First-principles data

| formula | method | remark | result |
|---|---|---|---|
| trigonal Se(10-10) on monoclinic Nb2O5(001) | r²SCAN+rVV10 with HSE06 band edges | - | VBM of Se relative to Nb2O5 3.16 eV; CBM of Se relative to Nb2O5 0.63 eV |
| cubic HfN(100) with an orthorhombic Si2N2O(110) overlayer | r²SCAN+rVV10 | this method missed its lab check | total (electronic + ionic) out-of-plane dielectric constant of the film 5.93 |